DFT results

Hf2CuGa3 (P3m1), (11-20) surface by r2SCAN => workfunction 4.4 eV
LiMgIn (P63/mmc), (10-12) surface by r2SCAN => workfunction 3.7 eV